Calculated properties

Compound & Space group & Theory & Result \\
\hline
Ge1 N4 Si2 & No. 74 & PBE0@PBE & theoretical E$_{g}$ (direct) 3.880 eV \\
Pb2 S6 Ti1 & No. 164 & PBE+D3(BJ) & cell length a 3.682 angstrom; c-axis length 16.83 angstrom; volumetric mass density 5.502 g/cm^3; mean nearest-neighbor separation 2.600 angstrom; minimum distance from Pb to its nearest neighbors 2.657 angstrom; longest Pb bond length in the first coordination shell 2.661 angstrom \\